First-principles data

Calculations on PdCs2F6 (Fm-3m, cubic) (same cell size and shape as Fr2PdF6) with r2SCAN yield an electron band mass of 3.67 m₀.